r²SCAN+rVV10 gives the SnS-type monolayer PbSnS2 with Sn and S in the upper half and Pb and S in the lower half (relaxed from a polar start) (remark: not checked against measurements) a length of the armchair lattice vector of 4.246 Å, a lattice period along the zigzag axis of 4.096 Å, an out-of-plane distance Δz between the two surface atomic planes of 2.92 Å, a metal off-centring along the armchair axis of 0.263 Å, an in-plane P_2D of 214 pC/m and a ΔV (vacuum above minus vacuum below) of -0.868 V.